Computed values

ordered Rb₀.₅K₀.₅C (010) [Pnma], t_film = 8.6 Å by r2SCAN+D3(BJ)-ATM => surface energy 0.36 J/m²
PdTeI [P42/mmc], (001) surface, 11.2 Å film by WC (remark: doubtful: it includes the strain energy of another functional's geometry) => surface energy 0.16 J/m²
Ge1 Pt1 Ru3 Si3, thin film exposing the (110) face, approximately 11 Å thick by r2SCAN => density of states within about 0.2 eV of the Fermi level 0.304 states/eV per atom
In1 La7 [Fm3̄m] by r2SCAN+SOC => density of states within about 0.4 eV of the Fermi level 1.379 states/eV per atom
RbICl [P-1], Cs substituting for Rb, 1 in 10 by HSE06 => calculated widest gap near the Fermi level 3.017 eV, calculated gap between filled and empty levels 3.017 eV
Mg1 Pd4 Sn2 Y1 (112̄0) [R3̄m], t_film = 11.5 Å by r2SCAN+D3(BJ)-ATM (remark: doubtful: it includes the strain energy of another functional's geometry) => surface energy 1.22 J/m²
La1 Pd1 Ru1 Y1 [F4̄3m] by PBEsol => density of states within about 0.4 eV of the Fermi level 0.543 states/eV per atom
La3CdAlS7 [P63] by HSE06 => lattice constant a 10.23 Å, lattice constant c 6.194 Å
Ru1 Ta4 W1 [P4/mmm] by MS-B86bl => density of states within about 0.2 eV of the Fermi level 0.494 states/eV per atom
Mo2 Re1 S5 Te1 [Cm], ultrathin sheet, 2L by r2SCAN+D3(BJ) (remark: doubtful) => work function 4.72 eV
ordered YAs₀.₂₅P₀.₅Sb₀.₂₅ [Cmmm] by HSE06 => density of states within about 0.4 eV of the Fermi level 0.070 states/eV per atom
Ti3ZnN [Cmcm] by HSE06 => density of states within about 0.4 eV of the Fermi level 0.463 states/eV per atom